DFT results

- SrHg2 (Imma): PBEsol with the coupling to phonons electronic specific heat coefficient γ 6.58 mJ/(mol K²)
- Y3Te4 (Pm-3m): r²SCAN+rVV10 formation enthalpy -1.58 eV per atom
- Nb2Pd (Fmmm), wavelength: 633, thickness: 10: PBEsol lowest plasma energy ħω_p over all polarisations 5.25 eV, reflectance R at λ = 633 nm 67 %, plasmonic quality factor −ε1/ε2 at 633 nm 0.33, L* value 84, redness (a*) 0.00, CIELAB yellow-blue coordinate b* 5
- HgZn(AsO4)(OH) (Pnma): r²SCAN+rVV10 formation enthalpy -1.26 eV per atom
- In2TeSe2 (I41md): PBEsol atomic volume 34.1 A^3/atom
- CsBaBi (Pnma): HSE06 calculated lowest direct bandgap 1.35 eV
- Sr2Mg3Cd (R-3m): r2SCAN mass density 3.31 g cm⁻³, E_hull (compound itself excluded from the hull) 15 meV atom⁻¹, cohesive energy (E_coh) 1.81 eV per atom, DOS at EF 0.73 per eV per atom
- RaSbO3 (Fm-3m): HSE06 calculated lowest direct bandgap 2.71 eV
- SrZnO2 (Pnma): HSE06 net magnetization 0.00 Bohr magnetons per atom
- YThP2 (P4/mmm): phonons alone in PBEsol, at 300 K electron mean free path λ (300 K) 13.1 nm
- LaYFe4B4 (P4/mmm): r2SCAN calculated energy band gap 0.00 eV
- MoSi (P4/nmm), wavelength: 633, thickness: 10: PBEsol, from the optical spectrum ωp,intra 3.76 eV